DFT results

Q: What does PBE+D3(BJ) give for tetragonal MgZnF₄ (I4₁md, tetragonal) (remark: doubtful: it includes the strain energy of another functional's geometry)?
A: The MgF₂–ZnF₂ mixing energy (P42/mnm endmembers as reference) is 5.822 meV atom⁻¹.